First-principles data

PBEsol predicts that a substitutional Zn impurity at the Pt site (Zn_Pt) (site 4 of 4) in Pt9CuSn2 (space group P4/mmm) (1 of 18 replaced) has an energy of substitution of -0.87 eV.

rVV10 gives a substitutional Ti impurity at the Ta site (Ti_Ta) (site 1 of 2) in 1T'-TaTe2 (1 of 9 replaced) an energy of substitution of -0.82 eV.